According to HSE06 ΔSCF on r2SCAN geometries, the nearest metal to an H on metal at an O vacancy holding one H (charge +1) in a-InGaZnO4 model prepared by cooling at 3 K/ps (remark: not checked against measurements; a learned potential made the glass; some sites include a lasting rearrangement of the glass) has a 1σ width of the Ga 2p core-level shift (CLS) distribution for the 10 sites where that species is Ga of 0.26 eV and a 1σ width of the Zn 2p core-level shift (CLS) distribution for the 9 sites where that species is Zn of 0.30 eV. According to PBEsol ΔSCF on r2SCAN+rVV10 geometries, a Ru atom (in C10H9Ru; bonded to 10 C, and to Pt of the surface) of the adsorbed product of the step RuCp2 → C10H9Ru* + H* (RuCp2 dissociates at a C-H bond of a ring) on Pt(111)-(2×2)-O (θ = 1/4, fcc sites) (adsorbed at an areal density of 0.94/nm²) (remark: its lab check passed, but had no case like this; the program warned about the relaxation's electronic state; its calibration, in a metal, may not carry over; the product may have lower forms; less sure for a transition metal in a compound) has a Ru 3d5/2 BE (vs. EF, one-point calibration to experiment) of 280.45 eV. At the CCSD(T) with measured sublimation enthalpies and rev-vdW-DF2's formation energy of the solid level, the reaction 5 MoH2Cp2(g) + 3 SiCl4(g) + 11 H2(g) → Mo5Si3(s) + 5 CpH(g) + 15/2 C2H4(g) + 5 C2H2(g) + 12 HCl(g) shows a ΔH_rxn(298 K) of 14.12 eV. According to HSE06 on r2SCAN geometries, a Ga atom (with a share of the trapped electrons; neighbours O at 1.89, 1.91 and 1.94 Å; nearest metal Ga at 2.41 Å; 4.45 Å from the defect) at interstitial H (charge -1; as a hydroxyl; nearest metals Ga at 2.3 Å, Ga at 2.5 Å, Ga at 2.6 Å, Ga at 2.7 Å and Ga at 2.7 Å) in non-crystalline In-Ga oxide of metal composition In:Ga = 1:5 (remark: such values missed their lab check; a learned potential made the glass; metals trap two of the electrons, and in HSE06 such forms are almost never as stable as charge +1; includes a lasting rearrangement of the glass) has a nuclear quadrupole coupling constant C_Q of ⁷¹Ga of -13.1 MHz and an asymmetry parameter η of the electric field gradient tensor of 0.54.